Formula; Space group; Case; Functional; Remark; Result
Ru(0001) with a quarter monolayer of atomic oxygen adsorbed at hcp hollows in a (2×2) arrangement; -; C atom (bonded to 3 C, and to 2 Ru of the surface) of intact adsorbed benzaldehyde, surface coverage 0.99 nm⁻²; r²SCAN ΔSCF on r²SCAN+rVV10 geometries; "not checked against measurements; a bond of the surface opens"; "core-level C 1s binding-energy shift (relative to C bonded to 3 C in gaseous benzaldehyde, after adding the adsorbate-free surface's work function) -1.22 eV; initial-state part of the C 1s shift (relative to C bonded to 3 C in gaseous benzaldehyde, after adding the adsorbate-free surface's work function) 1.74 eV; final-state (screening) part of the C 1s shift (relative to C bonded to 3 C in gaseous benzaldehyde, after adding the adsorbate-free surface's work function) -2.96 eV"
gas-phase reaction CH3CHNCH3 → CH3CHN + CH3; -; -; RPBE//PBE0-D3(BJ); -; reaction enthalpy at 298 K 278.3 kJ/mol
gaseous Ru(C4H6)(CO)2; -; name: (butadiene)dicarbonylruthenium; binary-encounter-Bethe (BEB) theory on Hartree-Fock orbitals with an ωB97M-V threshold; "not checked against measurements; Hartree-Fock's electronic state may differ from DFT's"; "peak total electron-impact ionization cross section 19.6 Å²; electron energy at the peak of the ionization cross section 82 eV"
β-Ga2O3; C2/m; As on O's site, charge 0, spin 1/2, on the O site with 3 Ga at a mean 1.91 Å, about Cs symmetry, nucleus: Ga with 4 O at 1.84 to 1.87 Å, 3.02 Å from the atom with the most spin, mean of 2 alike; PBEsol on HSE06 geometries; this charge is never the stable one; "quadrupole coupling eQVzz/h of ⁶⁹Ga 18.5 MHz; net spin on the atom (in its Voronoi cell) 0.015 electrons"
Σ27 (115)[1-10] symmetric tilt grain boundary in CsCl-type RuAl; -; -; RPBE; not checked against measurements; grain boundary energy 1.543 J/m²
gaseous ZnH(tBu); -; name: (tert-butyl)hydridozinc; ωB97X-D3(BJ); -; "Hirshfeld charge on the Zn atom 0.41 e; Hirshfeld charge on the lone H on the central Zn -0.18 e; Hirshfeld charge on the tert-butyl ligand -0.23 e"
m-hafnium dioxide; -; interstitial cobalt atom (Coᵢ), charge +3, spin 1, about Ci symmetry, nucleus: O with 1 Co at 1.82 Å and 3 Hf at 2.18 to 2.24 Å, 1.82 Å from the atom with the most spin, mean of 2 alike; hybrid DFT (HSE06); -; "principal ¹⁷O hyperfine value (smallest in size) -2.29 MHz; principal ¹⁷O hyperfine value (middle in size) 5.05 MHz; principal ¹⁷O hyperfine value (largest in size) -13.6 MHz; core-polarization part of the isotropic ¹⁷O hyperfine coupling 0.91 MHz"
gas-phase dissociative electron attachment e⁻ + Hf(NEt2)2 → Hf(NEt2) + NEt2⁻; -; -; ωB97M-V//ωB97X-D3(BJ); not checked against measurements; thermochemical threshold energy at 0 K 3.07 eV
P42/nmc tetragonal HfO₂:(Al,F), Al on 6.25% of cation sites, F on 3.12% of anion sites; -; zero pressure, one Hf₃₀Al₂O₆₂F₂ SQS; DFT-LDA; the same calculation in r2SCAN+rVV10 missed its lab check; energy relative to the polar Pca21 phase 32.7 meV per formula unit
asymmetric 41.0° grain boundary (1 -11 7)/(3 -3 1) (Σ57) in fcc Rh; -; -; DFT (PBEsol); not checked against measurements; grain boundary energy 1.73 J/m²
interstitial O in amorphous In-Ga-Zn-O with an In:Ga:Zn atomic ratio of 2:1:3; -; at a site where it rests at charge 0 as a peroxide ion, with O bonded to Zn at 2.14 Å, In at 2.27 Å, In at 2.34 Å, and O bonded to Zn at 2.06 Å, Zn at 2.07 Å, Ga at 2.23 Å; hybrid DFT (HSE06); "a learned potential made the glass; not checked against measurements, and a related check on crystals missed; a single hole may be bound too weakly; one site in one model; includes a lasting rearrangement of the glass"; "transition level below conduction band (-1/-2) 0.66 eV; transition level above valence band (-1/-2) 1.56 eV"
interstitial O₂ in an amorphous In–Ga–Zn oxide with atomic ratio In:Ga:Zn = 1:3:6; -; site next to a void, relaxing at q = 0 to triplet O₂ with no O–metal bonds; DD-PBE0; "a learned potential made the glass; not checked against measurements, and a related check on crystals missed; one site in one model"; effective correlation energy U -0.20 eV
amorphous As2Se3; -; reaction As-Se + H2O → As-OH + H-Se of one molecule with one As-Se bond, at one 2.4 Å bond picked for a low transition state and for a low product, with the attacked As bonded to 3 Se, and the leaving Se to 2 As at an angle of 86° to the bond; PBE0-D3(BJ) on r²SCAN+rVV10 geometries; "the same calculation in r2SCAN+rVV10 missed its lab check on reaction energies; a learned potential made the glass; the molecule falls apart with next to no barrier"; reaction energy (from the free gas and the empty glass, negative if favourable) 0.34 eV
the reaction CH2CHCH2* → CH2CCH2* + H* on Mo(321); -; -; r²SCAN+rVV10//rev-vdW-DF2; not checked against measurements; reaction energy (each species adsorbed separately) -0.19 eV
(0001) face of beta-Si₃N₄ carrying 6.0 NH₂ sites and 6.0 NH sites per nm²; -; band of the symmetric C-H stretch of CH3 bonded to Si (2 modes per cell) at the reacting site after the step N-H* + SiMe2(NMe2)2 → N-SiMe2(NMe2)* + HNMe2, 1.5 nm² surface cell; rev-vdW-DF2; "not checked against measurements; the product may have lower forms"; infrared intensity (per cell, field normal to the surface) 5.3 km/mol
bare AlN(10-10); -; "surface Al atom (bonded to 3 N, and to Cl of the adsorbate; 0.1 Å below the adsorbate-free surface's top heavy atom) beside reacted BCl3 (split into BCl2 (on Al and N) and Cl (on Al)), coverage 1.08 per nm²"; PBEsol ΔSCF on r²SCAN+rVV10 geometries; "its lab check passed, but had no case like this; other products may be lower"; core-level Al 2p3/2 binding-energy shift (relative to the substrate's own line) 1.67 eV
gas-phase reaction Zn(NH2)(NMe2) → Zn(NH2) + NMe2; -; -; CCSD(T)//PBE0-D3(BJ); not checked against measurements; bond dissociation enthalpy at 298 K 310.4 kJ/mol
Ta; Im-3m; Rh on Ta's site at the 1/2⟨111⟩ edge dislocation, Burgers vector 1/2⟨111⟩, line along ⟨112⟩, glide plane (110), one defect per 8.0 Å of line; DFT (PBEsol); -; "distance from Rh to its nearest atom (at the core) 2.51 Å; Löwdin charge of Rh (at the core) 0.25 e; distance of its best site from the core's centre 1.2 Å; excess Voronoi volume of its best site in the clean core -3.2 %"
gas-phase dissociative ionization e⁻ + MoCp2F2 → MoCpF2 + Cp⁺ + 2 e⁻; -; -; ωB97M-V//ωB97X-D3(BJ); "not checked against measurements; a ground state's spin is unsure"; thermochemical threshold energy at 0 K 10.81 eV
elementary step *SiH₂F₂ → *SiHF₂ + *H on the Si/Ti-terminated (131) facet of TiSi₂ (C54 structure, a < b < c); -; -; RPBE//rev-vdW-DF2; -; "activation barrier from the adsorbed reactant 0.05 eV; energy of the transition state relative to the gas-phase reactant -0.51 eV"
reactant adduct of the vapor-phase abstraction step CoCl₂ + SiH₃ → CoCl + SiH₃Cl; -; spin triplet; ωB97M-V//ωB97X-D3(BJ); not checked against measurements; enthalpy at 298 K relative to the separated reactants -133.2 kJ/mol
N on O's site near the interface of amorphous HfO2 on amorphous InGaZn4O7; -; 2.7 Å into the amorphous InGaZn4O7 from interface 1; TASK; "one site in one model; the glass itself may hold the carrier; includes a wider rearrangement of the stack; the same calculation in HSE06 missed its lab check"; transition level above valence band of amorphous InGaZn4O7 (+2/0) 0.78 eV
Si(111) whose top-layer Si atoms each carry one H; -; "etch step Cl(g) → Cl (on the site's own Si), with the surface's Si-Si (the named bond) parted (the first reaction of Cl• near the Si-Si back bond of (*Si)2SiCl2; once the site has reacted with 1 HCl), 1.15 nm² supercell"; r²SCAN+rVV10; "this method missed its lab check on barriers; a barrierless path may exist; another bond may react more easily; its electronic state is in doubt; semilocal DFT tends to lower or remove radicals' barriers; the etchant has already bound at the start; the path was followed in a higher electronic state; the saddle covers only part of the step; the saddle may be that of another motion"; reverse barrier 0.65 eV
gas-phase oxidative addition Rh(EtCp)(CO) + SiH4 → RhH(EtCp)(SiH3)(CO); -; -; collision theory for hard spheres 5 Å across; "not checked against measurements; no saddle was found, and the real rate may be far lower; may be far slower at low pressure"; "log10 of an upper bound on the rate constant in cm³ molecule⁻¹ s⁻¹ (100 °C, high-pressure limit) -9.4; log10 of an upper bound on the rate constant in cm³ molecule⁻¹ s⁻¹ (200 °C, high-pressure limit) -9.3; log10 of an upper bound on the rate constant in cm³ molecule⁻¹ s⁻¹ (300 °C, high-pressure limit) -9.3; log10 of an upper bound on the rate constant in cm³ molecule⁻¹ s⁻¹ (400 °C, high-pressure limit) -9.3"